Calculated properties

Q: What does vdW-DF-C09 give for Cu(Co) (6-fold site) in Co₂Al₅ in P6₃/mmc (1/8 substitution) (remark: doubtful: it includes the strain energy of another functional's geometry)?
A: The ΔE_sub is 1.58 eV.

Q: What does PBEsol give for La₆Sn₃O₂(101) in I4/mmm (thickness t = 14.3 Å)?
A: The electron work function is 2.27 eV.

Task: estimate the MS0 result for Mg₄Zn₁₁CdSe₁₆ in I4̄m2.
Answer: theoretical width of the largest electronic gap close to EF 2.038 eV and theoretical HOMO-LUMO gap 2.038 eV

Task: estimate the rSCAN result for P(S) in HfSSe in P1̄ (1/12 substitution) (remark: doubtful: it includes the strain energy of another functional's geometry).
Answer: ΔE_sub 2.79 eV

Task: estimate the rVV10 result for Vac(V)[0] (7-fold site) in V₃O₇ in Pmmn (simulation box of 40 atoms) (remark: doubtful).
Answer: maximum local spin moment 0.866 μB

Q: What does HSE12 give for Hf₅Ti₂C₇ in C2/m?
A: The mean density of states in a window of roughly ±0.4 eV centred on EF is 0.090 states/eV per atom.

Task: estimate the r2SCAN result for Cu(Fe)[0] in TiFeCuAl in F4̄3m (simulation box of 32 atoms).
Answer: mean outward NN displacement Δr around the defect 0.037 Å and maximum host-atom displacement 0.057 Å

Task: estimate the PBEsol result for CaSn₂Te₃ in Immm.
Answer: theoretical direct gap Eg,dir 0.665 eV

Task: estimate the LAK result for BeCdSnPbAs₄ in C2 (remark: doubtful: it includes the strain energy of another functional's geometry).
Answer: mixing energy relative to BeCdSn₂As₄ and BeCdPb₂As₄ in the I4̄ structure 8.248 meV atom⁻¹

Q: What does r2SCAN give for Na₄BaAs₂ in R3̄m?
A: The a-axis lattice constant is 4.996 Å and the c is 26.20 Å.

Q: What does r2SCAN give for the (010) surface of Pb4SSe3 in C2/m (6.4 Å film)?
A: The average nearest-neighbor distance ⟨dNN⟩ is 2.747 Å, the height difference between the highest and lowest nuclei in the film is 4.393 Å and the minimum interatomic distance is 2.539 Å.

Q: What does r2SCAN+rVV10 give for TiCo₂Al₂(100) in I4mm (thickness t = 11.2 Å)?
A: The mean density of states in a window of roughly ±0.2 eV centred on EF is 0.436 states/eV per atom, the spin polarisation near the Fermi level is 33.45 % and the maximum local spin moment is 1.746 μB.

Q: What does optB88-vdW give for P(C) in TlBC₄N₄ in C2/c (1/16 substitution)?
A: The net spin magnetization integrated over the cell is 1 μB and the maximum local spin moment is 0.351 μB.

Q: What does r2SCAN give for a neutral Au vacancy in Ni3Au2CuSn6 in P-3m1 (36-atom cell)?
A: The mean outward NN displacement Δr around the defect is -0.084 Å and the maximum host-atom displacement is 0.115 Å.

Task: estimate the DD-r2SCANH result for a neutral F interstitial in LaSc2BiO6 in Pmm2 (30-atom cell).
Answer: theoretical width of the largest electronic gap close to EF 3.102 eV, theoretical HOMO-LUMO gap 1.786 eV, net spin magnetization integrated over the cell 1 μB and maximum local spin moment 0.182 μB

Q: What does r2SCAN give for the (101) surface of Ti4Ru5Si in P4/mmm (11.9 Å film)?
A: The average nearest-neighbor distance ⟨dNN⟩ is 2.514 Å, the height difference between the highest and lowest nuclei in the film is 11.26 Å and the minimum interatomic distance is 2.376 Å.